{"compound": "oxygen interstitial (O_i) in the vicinity of the SiO2–4H-SiC(11-20) interface", "system": "3.5 Å into the amorphous SiO2 from interface 1, bonded to 1 O + 1 Si at charge +1, bonded to 2 Si at charge -2", "method": "HSE06 hybrid DFT", "remark": "one site in one model; a metastable level; the defect moves or rebonds away from this site; not converged with the cell's size; its depth differs with its charge; this method missed its lab check", "Et − Ev (-1/-2), 4H-SiC [eV]": 0.49, "-1/-2 transition level below the CBM of 4H-SiC [eV]": 2.65, "thermodynamic transition level ε(-1/-2) relative to the valence band maximum of amorphous SiO2 [eV]": 2.82, "thermodynamic transition level (-1/-2), energy below the conduction band minimum of amorphous SiO2 [eV]": 4.65}